DFT results

GaNi3 (Pm-3m) by r2SCAN meta-GGA => colour CIELAB (L*) 86, colour CIELAB (a*) -4, colour CIELAB (b*) 6, colour CIELAB (C*) 7
Y2GeSe (R-3m) by r²SCAN+rVV10 => colour CIELAB (L*) 65, colour CIELAB (a*) 4, colour CIELAB (b*) 1, colour CIELAB (C*) 4
Al3Rh2NiZr3 (P-62m) by r2SCAN meta-GGA => colour CIELAB (L*) 81, colour CIELAB (a*) -3, colour CIELAB (b*) 5, colour CIELAB (C*) 6
ordered Hf0.8Ti0.2Rh (P4/mmm) by r2SCAN meta-GGA => colour CIELAB (L*) 67, colour CIELAB (a*) 11, colour CIELAB (b*) 2, colour CIELAB (C*) 11
La5As4Se (Immm) by r²SCAN+rVV10 => colour CIELAB (L*) 63, colour CIELAB (a*) 2, colour CIELAB (b*) 2, colour CIELAB (C*) 2
Ta3NbSe2 (P4mm) by r²SCAN+rVV10 => colour CIELAB (L*) 74, colour CIELAB (a*) 2, colour CIELAB (b*) 7, colour CIELAB (C*) 7
Ga3Zn8Sr3 (C2/m) by r2SCAN meta-GGA => colour CIELAB (L*) 86, colour CIELAB (a*) 0.00, colour CIELAB (b*) 1, colour CIELAB (C*) 1
Ag4TeS4 (I4/m) by r2SCAN meta-GGA => colour CIELAB (L*) 57, colour CIELAB (a*) 1, colour CIELAB (b*) -3, colour CIELAB (C*) 3